formula, symmetry, case, theory, remark, quadrupole coupling eQVzz/h of ⁴⁷Ti [MHz]
monoclinic HfO2, P21/c, "Ti on Hf's site next to a vacancy of O, charge -1, spin 1/2, on the O site with 3 Hf at a mean 2.08 Å, about C1 symmetry, nucleus: Ti with 6 O at 2.04 to 2.41 Å, part of the defect and with the most spin", DD-PBE0 on HSE06 geometries, not checked against measurements, -28.8
β-trisilicon tetranitride, "P6₃/m, #176", "substitutional Ti on the Si site paired with a N vacancy defect, charge -3, spin 1, on the N site with 3 Si at a mean 1.74 Å, about Cs symmetry, nucleus: Ti with 3 N at 2.02 to 2.11 Å and 2 Si at 2.48 Å, part of the defect and with the most spin", DD-PBE0 on HSE06 geometries, not checked against measurements; the ground state is unsure, 42.2
rutile titanium(IV) oxide, -, "interstitial H paired with interstitial H, charge 0, spin 1, about C1 symmetry, nucleus: Ti with 6 O at 1.99 to 2.04 Å, 5.46 Å from the atom with the most spin", PBEsol on HSE06 geometries, not checked against measurements, 6.47